First-principles data

| crystal | symmetry | system | theory | remark | substitution energy E_sub [eV] |
|---|---|---|---|---|---|
| La2Pt3Sn | #194 | Sb(Sn), 1 of 6 replaced | MS0 | doubtful: it includes the strain energy of another functional's geometry | -0.5 |
| TiSi4C5 | Cm | B substituting for Si (site 4 of 4), 1 in 12 | r²SCAN | - | 2.9 |
| Sr2Pd3ZnSi4 | #21 | Ni(Pd) (4-fold site), 1 of 9 replaced | PBEsol | - | 0.7 |
| Na3InP2 | #14 | Sn(In) (site 1 of 2), 1 of 8 replaced | OFR2 | doubtful: it includes the strain energy of another functional's geometry | 0.9 |